Calculated properties

[DFT-r2SCAN] tetragonal BaZn2InSn in I-4m2, No. 119: ρ_ph(300 K) in the ab plane = 17.09 uOhm cm, phonon-limited electrical resistivity ρ_c at room temperature = 51.91 uOhm cm, electron-phonon coupling constant λ = 0.462, conduction-electron mean free path at room temperature = 7.841 nm
[DFT-r2SCAN] trigonal Co2Si3 in P-3m1, No. 164: ρ_ph(300 K) in the ab plane = 24.70 uOhm cm, phonon-limited electrical resistivity ρ_c at room temperature = 26.35 uOhm cm, electron-phonon coupling constant λ = 0.211, conduction-electron mean free path at room temperature = 11.88 nm
[DFT-PBEsol] rhombohedral YZr2 in R-3m, No. 166 (remark: doubtful): ρ_ph(300 K) in the ab plane = 91.92 uOhm cm, phonon-limited electrical resistivity ρ_c at room temperature = 83.59 uOhm cm, electron-phonon coupling constant λ = 1.179, conduction-electron mean free path at room temperature = 1.420 nm
[DFT-PBEsol] HfTaAg in P4/nmm: ρ_ph(300 K) in the ab plane = 21.39 uOhm cm, phonon-limited electrical resistivity ρ_c at room temperature = 39.28 uOhm cm, electron-phonon coupling constant λ = 0.539, conduction-electron mean free path at room temperature = 4.456 nm
[DFT-r2SCAN] rhombohedral CaRhZn2 in R3m, No. 160, with the lattice vectors of CaAgZn2: ρ_ph(300 K) in the ab plane = 18.39 uOhm cm, phonon-limited electrical resistivity ρ_c at room temperature = 58.08 uOhm cm, electron-phonon coupling constant λ = 0.486, conduction-electron mean free path at room temperature = 6.432 nm
[DFT-PBEsol] rhombohedral PtRu in R-3m, No. 166, with the lattice vectors of PtCu: ρ_ph(300 K) in the ab plane = 8.471 uOhm cm, phonon-limited electrical resistivity ρ_c at room temperature = 7.069 uOhm cm, electron-phonon coupling constant λ = 0.526, conduction-electron mean free path at room temperature = 5.595 nm
[DFT-PBEsol] BaMgPt2In in I-4m2, on the lattice of BaMgPt2Al: ρ_ph(300 K) in the ab plane = 15.65 uOhm cm, phonon-limited electrical resistivity ρ_c at room temperature = 17.15 uOhm cm, electron-phonon coupling constant λ = 0.340, conduction-electron mean free path at room temperature = 9.330 nm
[DFT-r2SCAN] tetragonal CaYS2 in P4/mmm, No. 123: ρ_ph(300 K) in the ab plane = 19.51 uOhm cm, phonon-limited electrical resistivity ρ_c at room temperature = 16.15 uOhm cm, electron-phonon coupling constant λ = 0.324, conduction-electron mean free path at room temperature = 10.24 nm
[DFT-r2SCAN] tetragonal Mg2Sc2Cu3Zn in P-4m2, No. 115, with the lattice vectors of Mg2Sc2Au3Zn: ρ_ph(300 K) in the ab plane = 24.44 uOhm cm, phonon-limited electrical resistivity ρ_c at room temperature = 24.66 uOhm cm, electron-phonon coupling constant λ = 0.516, conduction-electron mean free path at room temperature = 4.829 nm
[DFT-r2SCAN] hexagonal ScZr3 in P-6m2, No. 187, with the lattice vectors of YZr3: ρ_ph(300 K) in the ab plane = 81.88 uOhm cm, phonon-limited electrical resistivity ρ_c at room temperature = 137.0 uOhm cm, electron-phonon coupling constant λ = 0.560, conduction-electron mean free path at room temperature = 2.655 nm
[DFT-r2SCAN] BaCu2Si in R-3m: ρ_ph(300 K) in the ab plane = 17.92 uOhm cm, phonon-limited electrical resistivity ρ_c at room temperature = 76.30 uOhm cm, electron-phonon coupling constant λ = 0.492, conduction-electron mean free path at room temperature = 7.864 nm
[DFT-r2SCAN] tetragonal SrTiIr in P4/nmm, No. 129: ρ_ph(300 K) in the ab plane = 66.95 uOhm cm, phonon-limited electrical resistivity ρ_c at room temperature = 322.0 uOhm cm, electron-phonon coupling constant λ = 0.804, conduction-electron mean free path at room temperature = 2.683 nm